HgPb3S3Se (space group Pmmm) was studied in HSEsol, where its calculated band gap equals 0.00 eV.

Ag2CuIn (space group I4/mmm) was studied in HSE, where its calculated band gap equals 0.00 eV.

Within GGA-PBEsol, half-Heusler TiIrAs (space group F-43m) (-0.5% biaxial strain in the (001) plane) is found to have a calculated band gap of 0.85 eV.

Within mBEEF, Ga2SbS4 (space group I4/m) (+2.4% biaxial strain in the (001) plane) (remark: doubtful: a missing or small moment may come from starting with too little spin, or none) is found to have a calculated band gap of 0.00 eV.